Simulation summary

[WC] TiNiCuAl (No. 99): density of states within about 0.2 eV of the Fermi level = 0.838 states/eV per atom, mean Fermi velocity = 3.492 10⁵ m/s, spin polarisation near the Fermi level = 12.37 %, largest spin moment on one atom = 0.345 μB
[MS2] hcp Ir (No. 194): density of states within about 0.2 eV of the Fermi level = 1.135 states/eV per atom, mean Fermi velocity = 5.565 10⁵ m/s
[DFT (PBE)] CuZnSSe (P3m1), -2% biaxial strain in the (10-10) plane: calculated band gap = 0.00 eV
[DFT (PBE)] delta-WN (P-6m2), +1.5% uniaxial strain along [11-20], other dimensions held: mean distance to the nearest neighbour = 2.204 Å, shortest distance from W to its first shell of neighbours = 2.204 Å, longest distance from W to its first shell of neighbours = 2.215 Å